AuSnP (C2), on the lattice of AuSnAs; DFT-r2SCAN; density of states within about 0.2 eV of the Fermi level 0.075 states/eV per atom
Pd2Ir3Ni2 (R3m), on the lattice of Pd2Co3Ni2; r2SCAN+rVV10; density of states within about 0.2 eV of the Fermi level 1.078 states/eV per atom
Mn$_3$Fe$_3$PtCo (P4mm, tetragonal); WC; density of states within about 0.2 eV of the Fermi level 1.500 states/eV per atom; spin polarisation near the Fermi level -17.66 %; largest spin moment on one atom 3.081 μB
CoNiSi$_2$ (P2$_1$, monoclinic); rSCAN; density of states within about 0.2 eV of the Fermi level 0.389 states/eV per atom
bct Sn (I4/mmm, tetragonal); DFT-PBEsol; density of states within about 0.2 eV of the Fermi level 0.538 states/eV per atom; mean Fermi velocity 15.18 10⁵ m/s; shear modulus (Hill average) 14.21 GPa; Young's modulus (Hill average) 39.23 GPa; elastic constant C11 61.08 GPa; elastic constant C12 47.13 GPa; vs experiment: Sn (I41/amd): Young's modulus 45 GPa (293 K); Sn (β (tetragonal), I41/amd): shear modulus 20.6 GPa
KLaAs (Imm2, orthorhombic), under an applied pressure of 6 GPa; r2SCAN+D3(BJ) (remark: doubtful: the average over energy may be far from the value at the Fermi level itself, and can even change the other way); density of states within about 0.2 eV of the Fermi level 0.483 states/eV per atom
Co$_2$N (Pnnm, orthorhombic); DFT-r2SCAN; density of states within about 0.2 eV of the Fermi level 0.811 states/eV per atom
CaAuHg$_3$ (I4mm, tetragonal), same cell size and shape as CaAuZn$_3$; vdW-DF3-opt2; density of states within about 0.2 eV of the Fermi level 0.380 states/eV per atom